Crystal, Case, Theory, Remark, Result
the sublimation Nb2I10(s) → Nb2I10(g), "molecular crystal, space group P-1, 1 formula unit per primitive cell", r²SCAN-D4//rev-vdW-DF2, the same calculation in rev-vdW-DF2 missed its lab check on differences between like compounds, static sublimation energy without vibrational contributions 161.6 kJ mol⁻¹; heat of sublimation at 298 K 156.7 kJ mol⁻¹; DFT-D4 dispersion term in the electronic sublimation energy 99.9 kJ mol⁻¹
a-In–Ga–Zn–O with cation ratio In:Ga:Zn = 1:3:2, "Ga atom (neighbours O at 1.85, 1.89, 1.97 and 2.20 Å; H at 1.71 Å; nearest metal Ga at 2.82 Å; 1.71 Å from the defect) at an O vacancy holding one H (charge +1; as H on metal; the missing O was bonded to 1 In, 1 Ga and 1 Zn; nearest metals Zn at 1.7 Å, Ga at 2.0 Å, In at 2.6 Å, Ga at 3.1 Å and Ga at 3.2 Å)", r2SCAN meta-GGA, such values missed their lab check; a learned potential made the glass, ⁷¹Ga C_Q 19.4 MHz; EFG tensor asymmetry 0.47